DFT results

* Mo3Fe2CuN in Fd-3m, #227: r2SCAN meta-GGA shear modulus 125 GPa, Young modulus 321 GPa
* ZnCN2 in I-4m2: r2SCAN+rVV10 shear modulus 17 GPa, Young modulus 48 GPa
* CuGeSi3As3 in R3m, #160: r2SCAN meta-GGA shear modulus 48 GPa, Young modulus 121 GPa
* Ca3N2 (tricalcium dinitride) in Ia-3, #206: r2SCAN meta-GGA shear modulus 36 GPa, Young modulus 93 GPa
* La2HgO4 in P-3m1, #164: r2SCAN meta-GGA shear modulus 17 GPa, Young modulus 48 GPa
* NbC6 in R-3m, #166: r2SCAN meta-GGA shear modulus 100 GPa, Young modulus 270 GPa
* LiZrPdIn in F-43m, #216: r2SCAN meta-GGA shear modulus 63 GPa, Young modulus 159 GPa
* Y3Pd7Au2 in I4/mmm, #139: r2SCAN meta-GGA shear modulus 57 GPa, Young modulus 150 GPa